First-principles data

compound	case	theory	remark	result
α-quartz SiO₂(10-10) with 7.6 × 10¹⁴ vicinal silanols cm⁻²	etch step (*O)3Si(OH) + HCl(g) → (*O)2SiCl(OH) + *OH (HCl breaking the Si-O back bond), 1.31 nm² cell	r²SCAN+rVV10	charges from the smooth valence density	Bader effective charge of the reacting O atom at the reaction's saddle point -1.51 e; Bader effective charge of the reacting Si atom at the reaction's saddle point 3.17 e; Bader effective charge of the reacting Cl atom at the reaction's saddle point -0.73 e; Bader effective charge of the reacting H atom at the reaction's saddle point 0.68 e
hydroxylated hexagonal La2O3(0001), with 10.0 OH per nm²	reaction O-H* + InMe3 → O-InMe2* + CH4 (first ligand exchange), 1.20 nm² cell	r²SCAN+rVV10	-	Bader partial charge of the reacting oxygen atom at the transition state -1.34 e; Bader partial charge of the reacting hydrogen atom at the transition state 0.53 e; Bader partial charge of the reacting indium atom at the transition state 1.48 e; Bader partial charge of the reacting carbon atom at the transition state -0.45 e
hydroxylated α-phase Al₂O₃(0001) at 15.3 bridging OH per nm²	reaction O-H* + O-W(NtBu)2(NMe2)* → (O)2W(NtBu)2* + HNMe2 (later ligand exchange; following O-H* + W(NtBu)2(NMe2)2 → O-W(NtBu)2(NMe2)* + HNMe2; the grafted W is bonded to one O and two OH of the surface), 1.37 nm² cell	r²SCAN+rVV10	charges from the smooth valence density	AIM charge of the reacting O atom in the transition structure -1.51 e; AIM charge of the reacting H atom in the transition structure 0.57 e; AIM charge of the reacting W atom in the transition structure 2.61 e; AIM charge of the reacting N atom in the transition structure -1.20 e